DFT results

Formula  Case  Method  Remark  Desorption rate constant at 200 °C, log10(k/s⁻¹)  Desorption rate constant at 300 °C, log10(k/s⁻¹)  Desorption rate constant at 400 °C, log10(k/s⁻¹)
MoOBr3 adsorbed on tetragonal MoSi2(110) with mixed Mo/Si termination  -  detailed balance with unit sticking on optB88-vdW//rev-vdW-DF2  the same calculation in rev-vdW-DF2 missed its lab check on binding energies  -31.9  -23.0  -16.7
Ru(C6H6)(chd) adsorbed on Ru(10-11)  chd: 1,3-cyclohexadiene  detailed balance with unit sticking on rev-vdW-DF2  this method missed its lab check on binding energies  -2.5  1.1  3.5
Al(N(CH3)2)(CH3)2 adsorbed on Mo(111)  -  detailed balance with unit sticking on r2SCAN+rVV10//rev-vdW-DF2  the same calculation in rev-vdW-DF2 missed its lab check on binding energies  -23.7  -16.2  -10.9